Computed values

InPdMgSc (F4̄3m, No. 216)
functional: r²SCAN
ε1 at 633 nm: -2.9
imaginary part of the dielectric function at 633 nm: 22

SnGa₄Rh₅ (P4/mmm, No. 123)
functional: r²SCAN
total DOS at the Fermi energy calculated with SOC: 0.30 per eV per atom

Al₃PdLa (I4̄m2, No. 119)
functional: r²SCAN
maximum ρλ over the transport axes: 16.4 ×10⁻¹⁶ Ω m²

CsScH₂P₂O₈ (P2₁/c, No. 14)
functional: HSE06
computed minimum direct band gap: 7.13 eV
computed SOC-corrected band gap: 7.13 eV

C12H32N2O20P4Sn6 (P-1)
functional: r2SCAN+rVV10
computed E_gap: 3.9 eV

Y2AgZn3Al4 (P-4m2)
functional: r²SCAN
G: 45.8 GPa
tensile modulus: 117 GPa
ν: 0.28
D_calc: 5.26 g/cm^3
B: 86.3 GPa
universal anisotropy: 0.44

RhLi₃F₆ (R3̄, No. 148)
functional: r²SCAN
NN Li–F separation: 1.92 angstrom
NN Rh–F separation: 1.97 angstrom

HgGeI₄ (C2/m, No. 12)
functional: HSE06
computed minimum direct band gap: 2.23 eV
computed SOC-corrected band gap: 1.53 eV
computed lowest direct bandgap including spin-orbit interaction: 2.06 eV